Calculated properties

Compound & Symmetry & Functional & Remark & Result \\
\hline
ScTaMn₄ & No. 187 & PET-OMat-S (machine-learned potential) & without LO-TO splitting & top optical phonon 323 cm-1 \\
SnGeO₄ & No. 65 & PBE & - & longest distance from Sn to its first shell of neighbours 2.107 Å \\